PBEsol predicts that ScNi4Ga (space group Cmmm) has a resistivity at 300 K of 14.3 μΩ cm.
r2SCAN gives SrPdSb (space group P-6m2) a resistivity at 300 K of 21.0 μΩ cm.
r2SCAN predicts that WNbSiN (space group Pmm2) has a resistivity at 300 K of 28.8 μΩ cm.
r2SCAN predicts that LaScNiCu (space group Amm2) has a resistivity at 300 K of 54.3 μΩ cm.
PBEsol predicts that body-centered tetragonal indium has a resistivity at 300 K of 7.4 μΩ cm. Measurements on it find a resistivity of 8.8 μΩ cm (face-centered tetragonal, 295 K).
r2SCAN predicts that Ba2Cu3 (space group R-3m) (remark: doubtful) has a resistivity at 300 K of 36.0 μΩ cm.
PBEsol gives Li2Zn3Al (space group R-3m) a resistivity at 300 K of 11.9 μΩ cm.
PBEsol predicts that SrCaPtZn (space group F-43m) has a resistivity at 300 K of 19.9 μΩ cm.
PBEsol gives Mo2CuB2 (space group Immm) a resistivity at 300 K of 16.8 μΩ cm.
PBEsol predicts that Pt3Rh (space group P6_3/mmc) has a resistivity at 300 K of 23.0 μΩ cm.
PBEsol gives titanium monoboride (space group I4_1/amd) a resistivity at 300 K of 20.3 μΩ cm. In the lab, TiB (Pnma) shows a resistivity of 40 μΩ cm (293 K).
PBEsol predicts that MgSc2O (space group R3m) has a resistivity at 300 K of 39.1 μΩ cm.
r2SCAN gives V3MoSi2 (space group Fmm2) a resistivity at 300 K of 71.1 μΩ cm.
r2SCAN gives Zr2AuAl2 (space group P4/mbm) a resistivity at 300 K of 55.2 μΩ cm.
r2SCAN gives Zr2MoAu (space group Fm-3m) a resistivity at 300 K of 20.8 μΩ cm.
r2SCAN gives YCoBN (space group P4/nmm) a resistivity at 300 K of 17.1 μΩ cm.